Simulation summary

vdW-DF-C09 predicts that BaAg2SiS3Se in #36 has a harmonic mean of the directional hole effective masses of 0.490 m₀.
rSCAN gives Fr3KBr4 in Cmmm (remark: doubtful) a harmonic mean of the directional hole effective masses of 1.471 m₀.